First-principles data

ordered Ga0.5Al0.5N in P3m1, +2.4% biaxial strain in the (10-10) plane, other dimensions held; HSE06+BSE; n at 589 nm including e–h interaction 2.367
TaNb2Hg6In3 in Cmmm, on the lattice of TaNb2Au6In3; r²SCAN (remark: without LO-TO splitting); ω_max(Γ) 214 cm^-1
BaFe2Si2N in I4/mmm; r²SCAN; theoretical density 5.540 g cm⁻³; average nearest-neighbour interatomic distance 2.130 Å; unit-cell edge length a 3.930 Å; lattice parameter c 12.39 Å; mean distance d_avg of the 4 nearest atoms from the Fe site 2.387 Å
Na2AcYTe2S2 in P2/m; MS0 (remark: doubtful); orientationally averaged effective hole mass (harmonic average) 0.581 m₀
GdSnC in P4/nmm; HSE (remark: doubtful: it relaxed to a cell whose proportions differ from the given one's by over 8%); enthalpy of formation 0.4 eV per atom
Ru2AgGa4 in I4/mmm; PET-OMat-S (machine-learned potential); cell volume per atom 16 Å³/atom
O in P42/mnm, at 1.5 GPa; DFT-LDA; total magnetic moment per atom 1.0 μB per atom
Pt2AuCu in P4mm; r²SCAN; unscreened plasma energy averaged over polarisation directions 6.279 eV; ab-plane unscreened plasma frequency 6.747 eV; c-axis Drude plasma frequency 5.222 eV; ⟨ρλ⟩ (orientational average) 8.424 10⁻¹⁶ Ω m²; (ρλ)_ab 7.217 10⁻¹⁶ Ω m²; ρλ product along [001] 12.66 10⁻¹⁶ Ω m²